Calculated properties

| Compound | Symmetry | Functional | Result |
|---|---|---|---|
| Ac$_3$InGa$_5$O$_{14}$ | P321 | r²SCAN | In 5s orbital occupancy per atom 0.5; band center ε_5s − E$_F$ of occupied In states -4.50 eV; In 5p orbital occupancy per atom 0.7; band center ε_5p − E$_F$ of occupied In states -2.63 eV; Ga 4s orbital occupancy per atom 0.5; band center ε_4s − E$_F$ of occupied Ga states -4.98 eV |
| La$_3$Pt$_4$As$_2$ | C2/m | r²SCAN | La 5d orbital occupancy per atom 1.9; band center ε_5d − E$_F$ of occupied La states -3.00 eV; La 4f orbital occupancy per atom 0.2; band center ε_4f − E$_F$ of occupied La states -2.09 eV; Pt 5d orbital occupancy per atom 9.0; band center ε_5d − E$_F$ of occupied Pt states -3.29 eV |
| K$_3$HgPb$_4$ | Pmmn | r²SCAN | K 3p orbital occupancy per atom 6.0; band center ε_3p − E$_F$ of occupied K states -15.93 eV; Hg 5d orbital occupancy per atom 9.9; band center ε_5d − E$_F$ of occupied Hg states -7.84 eV; Pb 6s orbital occupancy per atom 1.8; band center ε_6s − E$_F$ of occupied Pb states -8.72 eV |
| SrCaMgAsP | Cmc2$_1$ | r²SCAN+rVV10 | As 4s orbital occupancy per atom 1.8; As 4s-band center vs. VBM (occupied states) -9.82 eV; As 4p orbital occupancy per atom 5.0; As 4p-band center vs. VBM (occupied states) -1.61 eV; P 3p orbital occupancy per atom 5.0; P 3p-band center vs. VBM (occupied states) -1.72 eV |
| Au6InSn | P4/mmm | r²SCAN | Sn 5s orbital occupancy per atom 1.7; band center ε_5s − E$_F$ of occupied Sn states -7.36 eV; Sn 5p orbital occupancy per atom 2.9; band center ε_5p − E$_F$ of occupied Sn states -4.12 eV |
| Rb$_2$TlTaO$_4$ | I-4 | r²SCAN | Rb 4p orbital occupancy per atom 6.0; Rb 4p-band center vs. VBM (occupied states) -9.99 eV; Tl 6s orbital occupancy per atom 1.8; Tl 6s-band center vs. VBM (occupied states) -3.34 eV; Tl 6p orbital occupancy per atom 0.6; Tl 6p-band center vs. VBM (occupied states) -2.48 eV |
| MgNb$_2$Co$_3$Sb$_3$ | Cc | r²SCAN | Sb 5p orbital occupancy per atom 3.8; Sb 5p-band center vs. VBM (occupied states) -3.61 eV |
| Ba2Fe6O11 | Pnnm | r²SCAN+U | Ba 5p orbital occupancy per atom 5.9; Ba 5p-band center vs. VBM (occupied states) -11.40 eV; Fe 3d orbital occupancy per atom 5.7; Fe 3d-band center vs. VBM (occupied states) -5.45 eV; O 2p orbital occupancy per atom 5.2; O 2p-band center vs. VBM (occupied states) -2.86 eV |